{"compound": "(101) surface of α-cristobalite SiO₂ with 4.9 Q³ silanols/nm²", "system": "band of the bend of OH bonded to Si (mixed with the Si-O stretch of OH bonded to Si; the lower in wavenumber of 2 such; one mode per cell) at the reacting site before the step O-H* + HfCl4 → O-HfCl3* + HCl, computational cell 1.6 nm² in area", "method": "rev-vdW-DF2", "remark": "such values missed their lab check in r2SCAN+rVV10", "harm. freq. [1/cm]": 911}
{"compound": "gas-phase reaction Al(N(CH3)2)2(CH3O) → AlH(N(CH3)2)2 + HCHO", "method": "optB88-vdW//PBE0-D3(BJ)", "remark": "the same calculation in ωB97M-V missed its lab check on main-group barriers; the saddle lies below the separated products", "single-step activation enthalpy at 298 K [kJ mol⁻¹]": 187.2}
{"compound": "amorphous InGaZnO4", "system": "O atom (neighbours Ga at 1.86 Å (which has 4 O), Zn at 2.02 Å (4 O), In at 2.19 Å (5 O), In at 2.26 Å (6 O); 2.57 Å from the defect) at an O vacancy (charge 0; the missing O was bonded to 2 In, 1 Ga and 1 Zn; nearest metals In at 2.1 Å, Zn at 2.2 Å, In at 2.3 Å, Ga at 2.4 Å and Zn at 3.3 Å)", "method": "LAK on r2SCAN geometries", "remark": "such values missed their lab check; a learned potential made the glass", "¹⁷O quadrupolar coupling constant C_Q [MHz]": 3.10, "quadrupole asymmetry parameter η": 0.51}
{"compound": "the gas-phase dissociative ionization e⁻ + MoO2FCl → MoOFCl⁺ + O + 2 e⁻", "method": "r2SCAN-D4//ωB97X-D3(BJ)", "remark": "not checked against measurements", "thermochemical threshold Eth(0 K) [eV]": 15.67}
{"compound": "4H-carborundum", "space_group": "P6₃mc, no. 186", "system": "C_Si center, 4H polytype, charge 0, on the Si site with 4 C at 1.88 to 1.89 Å, atom: C with 4 C at 1.67 to 1.68 Å, part of the defect", "method": "r2SCAN", "net Bader charge on C in the ground state [e]": 0.09}
{"compound": "CF₃C(O)O* dissociation to CF₃CO* + O* at the (0001) surface of ruthenium", "method": "harmonic transition-state theory on r2SCAN+rVV10//rev-vdW-DF2", "remark": "the same calculation in rev-vdW-DF2 missed its lab check on barriers", "log10 of the forward rate constant in s⁻¹ at 200 °C": 5.7, "log10 of the forward rate constant in s⁻¹ at 300 °C": 6.9, "log10 of the forward rate constant in s⁻¹ at 400 °C": 7.7, "lg(k_rev/s⁻¹) at 300 °C, site-normalised, unit coverages": 1.9}
{"compound": "LaF₃ (0001)", "system": "ligand transfer F* + SiCl4 → Cl* + SiFCl3, which hands Cl to a top La atom (originally bonded to 9 F), periodic surface cell, 1.33 nm² in area", "method": "transition-state theory on r2SCAN+rVV10", "remark": "this method missed its lab check on barriers; other bonds change too", "log10 of the gas-surface reaction rate per open site in s⁻¹ at 1 Torr and 150 °C, gas phase as the initial state": 3.4, "log10 of the gas-surface reaction rate per open site in s⁻¹ at 1 Torr and 250 °C, gas phase as the initial state": 3.0, "log10 of the gas-surface reaction rate per open site in s⁻¹ at 1 Torr and 350 °C, gas phase as the initial state": 2.8, "log10 of the kinetic constant in s⁻¹ for the adsorbed molecule passing over the barrier at 150 °C": 8.4, "log10 of the kinetic constant in s⁻¹ for the adsorbed molecule passing over the barrier at 250 °C": 9.3, "log10 of the kinetic constant in s⁻¹ for the adsorbed molecule passing over the barrier at 350 °C": 9.9}
{"compound": "Si3N4", "space_group": "P63/m", "system": "β-Si3N4-type structure, in compression along [0001], other stresses relaxed", "method": "r2SCAN", "remark": "past the peak, where the crystal may have given way; past the first instability in r2SCAN", "ΔV/V0 at a compressive strain of 26% [%]": -17.1}
{"compound": "an adatom of Pt on free-standing monolayer 2H-MoSe2", "method": "rev-vdW-DF2", "remark": "such values missed their lab check", "charge-state transition level (0/−1) referenced to the VBM [eV]": 1.66, "charge-state transition level (0/−1) under the CBM [eV]": -0.17, "ε(0/-1) vs. vacuum [eV]": -3.87}
{"compound": "gaseous Rh(acac)(cod)", "system": "name: (acetylacetonato)(1,5-cyclooctadiene)rhodium", "method": "ωB97M-V without VV10//ωB97X-D3(BJ)", "remark": "not checked against measurements", "isotropic static electronic polarizability [Å³]": 28.9}
{"compound": "monoclinic hafnium dioxide", "space_group": "P2₁/c, no. 14", "system": "C_O center, O site in a shell of 4 Hf, mean radius 2.20 Å, charge states +1 and 0 with net moments of 1 μB and 0 μB respectively, the +1 state being metastable", "method": "DD-r2SCAN", "remark": "one charge is never the lowest (negative U); the host also self-traps holes; such barriers missed their lab check, and real ones can be far lower", "height of the crossing point above the initial-state minimum in the configuration coordinate diagram, hole capture at q = 0 [eV]": 1.00, "Eb (Marcus), hole capture, q = 0 [eV]": 0.89}
{"compound": "amorphous In2O3", "system": "O atom (bonded to 4 In at 2.18 to 2.34 Å), defect-free, quenched sample 3", "method": "r2SCAN with semicore states", "remark": "such values missed their lab check; a learned potential made the glass", "¹⁷O quadrupolar coupling constant C_Q [MHz]": 1.97}
{"compound": "CsCl-type IrAl(110)–rock-salt TaN(111)–CsCl-type IrAl(110) trilayer with 7 atomic planes of Ta-terminated TaN", "system": "films in order from the bottom, supercell of 8/12/8 surface cells, strained ≤ 3.2% to match, close-packed rows of each film at 7° then 7° to those of the film below", "method": "RPBE", "remark": "the same calculation in r2SCAN missed its lab check; an idealized interface; a layer is distorted or partly rebuilt", "Wad (TaN/upper IrAl) [J m-2]": 3.84}
{"compound": "amorphous In-Ga-Zn-O (In:Ga:Zn = 1:1:2)", "system": "In atom (neighbours O at 2.10, 2.13, 2.15, 2.16 and 2.18 Å; nearest metal Ga at 2.99 Å; 3.16 Å from the defect) at interstitial H (charge 0; as H on metal; nearest metals Zn at 1.7 Å, Zn at 1.7 Å, Ga at 2.7 Å, Zn at 3.1 Å and In at 3.2 Å)", "method": "LAK on r2SCAN geometries", "remark": "a learned potential made the glass; the structure isn't a minimum in HSE06; the isotropic part lacks core polarization; this form is never the stable one in HSE06", "¹¹⁵In Fermi contact hyperfine coupling [MHz]": -62.3, "principal ¹¹⁵In hyperfine coupling constant of least magnitude [MHz]": -61.0, "second-strongest principal hyperfine coupling to the indium-115 nucleus [MHz]": -62.4, "principal value of A(¹¹⁵In) with the largest magnitude [MHz]": -63.6}
{"compound": "aqueous cleavage of the Si-H bond of Si(OSiH3)3-H (a cluster model of silicon's native oxide) by water (helped by ethylenediamine)", "system": "3 additional explicit water molecules, 1 M etchant, associative mechanism", "method": "ωB97M-V/SMD//B3LYP-D4", "remark": "this method missed its lab check", "in vacuo electronic energy contribution to the free energy of activation at 25 °C [kJ mol⁻¹]": -21.3, "implicit solvation contribution to the free energy barrier at 25 °C [kJ mol⁻¹]": 25.4, "zero-point energy contribution to the Gibbs free energy of activation at 25 °C [kJ mol⁻¹]": 0.1, "thermal correction to ΔH‡ at 25 °C (ZPE not included) [kJ mol⁻¹]": -3.7, "-TΔS term in the Gibbs free energy barrier at 25 °C [kJ mol⁻¹]": 67.5}
{"compound": "the gas-phase reaction Zr(NCO)4 → Zr(NCO)3 + NCO", "method": "CCSD(T)//PBE0-D3(BJ)", "remark": "not checked against measurements", "DH_298 (bond dissociation enthalpy) [kJ mol⁻¹]": 497.1}
{"compound": "amorphous Al2O3 with 7.2 OH per nm²", "system": "acetylacetone (enol) adsorbed, 1.11 nm² cell, gas at 10 Pa", "method": "transition-state theory on rev-vdW-DF2//r2SCAN+rVV10", "remark": "not checked against measurements; one patch of a glass that a learned potential made; the slab has a lower form", "lg θeq for molecular adsorption at 250 °C, with no reactions considered": -3.3}
{"compound": "MoOF₃* dissociation to MoF₃* + O* at the (110) surface of molybdenum", "method": "rev-vdW-DF2", "remark": "this method missed its lab check; the saddle has no imaginary mode on a rigid slab; an earlier saddle may be higher", "reaction barrier measured from the adsorbed reactant [eV]": 0.38}
{"compound": "(Ti_WV_S) pair in suspended monolayer 2H-WS₂", "method": "dielectric-dependent range-separated hybrid r2SCAN", "q at EF = E_VBM + Eg/2 [e]": -1, "highest accessible stable charge state q [e]": 1, "minimum stable charge state [e]": -2}
{"compound": "an isolated pair of neutral C and Se atoms", "system": "lowest electronic state found, positive if the Se end is positive", "method": "scalar-relativistic r2SCAN", "net electric dipole at a pair distance of 0.4 Å [D]": 0.10, "net electric dipole at a pair distance of 0.45 Å [D]": 0.92, "net electric dipole at a pair distance of 0.5 Å [D]": -4.84, "net electric dipole at a pair distance of 0.6 Å [D]": -3.92, "net electric dipole at a pair distance of 0.7 Å [D]": -1.24, "net electric dipole at a pair distance of 0.8 Å [D]": 1.63}
{"compound": "polar Pca2₁ phase of HfO₂ with 3.12 cat.% Mg and compensating vacancies on 1.56% of O sites", "system": "(001) film, -1% biaxial strain, Hf₃₁MgO₆₃ SQS cell, single domain, axis 1 = long axis, axis 3 ∥ P (fluorite reference)", "method": "PBEsol", "remark": "not checked against measurements", "piezoelectric charge constant d33,f of a clamped film, perpendicular to the film plane [pm/V]": -2.23}
{"compound": "anatase TiO2 with 4 Ga for Ti and 4 Ta for Ti in 8 formula units", "system": "lowest arrangement found, stress-free, space group P2/c, the ideal anatase cell's axes a ≤ b", "method": "LDA", "remark": "the same calculation in r2SCAN+rVV10 missed its lab check", "soft-mode wavenumber along a [1/cm]": 269, "soft-mode frequency ωs in the b direction [1/cm]": 269, "frequency of the soft mode polarized along c [1/cm]": 292, "a-axis soft-mode contribution normalized to the a-axis ionic dielectric constant": 0.28, "soft-mode share of the b-axis lattice permittivity": 0.28, "Δε_soft/ε_ion along c": 0.15}
{"compound": "AlMe2Cl adsorbed on hydroxylated wurtzite ZnO(0001), with 5.6 bridging OH per nm²", "system": "intact molecule, surface coverage 0.92 nm^-2", "method": "RPA+rSE@PBEsol//r2SCAN+rVV10", "remark": "not checked against measurements; the slab has an unscreened polarization field; counts from the monomer, though the vapour can be largely dimers; at best metastable, as a reacted form is lower in r2SCAN+rVV10; a bond of the surface opens", "binding energy to the surface (negative if bound) [eV]": -2.92}
{"compound": "breakdown of Al(C₂H₅)₂ already adsorbed on Al/Ni-terminated NiAl(110) into Al(C₂H₅)* and C₂H₅*", "method": "rev-vdW-DF2", "remark": "this method puts whole depositions too far uphill", "reaction energy with each species adsorbed separately [eV]": 0.32}